## orthorhombic Al3 Pt4 Si1 Sr2 (#21), substitutional Pb on the Al site (4-fold site), 1 out of 9
PBEsol results
substitution energy E_sub: 1.68 eV

## cubic O12 Re1 U3 (#229)
PBEsol results
enthalpy of formation: -2.63 eV per atom

## rhombohedral Mo1 Pd3 (11-20) surface (#166), 5.5 Å slab
vdW-DF-cx results
E_vac − E_F: 4.66 eV

## tetragonal Co2 Ir1 Ti3 (#123), neutral vacant Ti site (8-fold site), 24-atom simulation cell
PBEsol results
remark: doubtful: a label or description may not fit the structure that was computed
net spin magnetisation per cell: 3.085 μB